First-principles data

SmMn6Sn4Ge2 (P6/mmm), (10-12) facet
functional: DFT (r2SCAN)
surface energy: 1.13 J/m²

La2Ni4ZnSi3 (P-4m2), (100) facet, no spin
functional: DFT (r2SCAN)
surface energy: 1.44 J/m²

Ni7PtGe8 (P-1), (1-10) facet, no spin
functional: DFT (r2SCAN)
remark: perhaps lowered by a distortion
surface energy: 1.28 J/m²

Ca4CdSe5 (R3m), (11-23) facet
functional: DFT (r2SCAN)
surface energy: 0.53 J/m²

InSnSe (R-3m), (0001) facet
functional: r2SCAN+rVV10
surface energy: 0.13 J/m²

Lu2Co12P7 (P-6), (20-21) facet
functional: DFT (r2SCAN)
surface energy: 2.06 J/m²

Hf3P (P42/n), (210) surface
functional: DFT (r2SCAN)
surface energy: 2.14 J/m²

zirconium triselenide (P21/m), (10-3) facet
functional: r2SCAN+rVV10
surface energy: 0.33 J/m²

La2BiN (P4/nmm), (001) facet
functional: r2SCAN+rVV10
surface energy: 0.45 J/m²

Zr2Se3 (C2/m), (010) facet
functional: r2SCAN+rVV10
surface energy: 0.73 J/m²

Ca2CrNbO6 (P21/c), (111) facet
functional: r2SCAN+U
surface energy: 1.50 J/m²

Cs2Rb2O (Pbam), (021) facet
functional: r2SCAN+rVV10
remark: perhaps lowered by a distortion
surface energy: 0.09 J/m²

Sr2ZnO3 (C2/c), (11-1) surface
functional: DFT (r2SCAN)
surface energy: 0.96 J/m²

ScCoNiSi3 (I4/mmm), (110) surface, no spin
functional: DFT (r2SCAN)
surface energy: 1.96 J/m²

Ca3MgSe4 (Pm-3m), (210) facet
functional: r2SCAN+rVV10
surface energy: 0.78 J/m²

Zr4GeSb7 (Pm), (001) facet
functional: DFT (r2SCAN)
surface energy: 0.91 J/m²